DFT results

LDA run on PbMgSe2 (R3m) finished: heat of formation = -0.73 eV atom⁻¹
MACE-MPA-0 (machine-learned potential) run on Co5Cu (P-3m1) finished: heat of formation = 0.04 eV atom⁻¹
PBEsol run on wurtzite MnO, spins ferromagnetic (remark: doubtful) finished: heat of formation = -1.17 eV atom⁻¹; vs experiment: MnO (manganosite, Fm-3m): formation enthalpy -385.22 kJ/mol (298 K, calorimetry)
PBE run on Cu2ZrWO6 (R-3) (remark: doubtful: it includes the strain energy of another functional's geometry) finished: heat of formation = -1.90 eV atom⁻¹